Calculated properties

Crystal	Symmetry	Method	⟨d⟩ from the Nb site to its 10 NNs [Å]
NbTiWSi6	P2	r²SCAN	2.672
monoclinic NbTaTiSi₆	P2	r²SCAN	2.693